Computed values

At the r2SCAN on HSE06 geometries level, a Rh atom occupying a Ga lattice site (RhGa) in GaN (gallium nitride) (charge -1, spin 3/2, about C3v symmetry, nucleus: Ga with 4 N at 1.95 to 1.97 Å, 5.16 Å from the atom with the most spin) (remark: the isotropic part lacks core polarization; in a test radical the isotropic part was over 25% off the all-electron value) shows an isotropic hf interaction constant a of ⁶⁹Ga of -1.83 MHz and a ⁶⁹Ga anisotropic hyperfine parameter b (A∥ = a + 2b) of 0.20 MHz.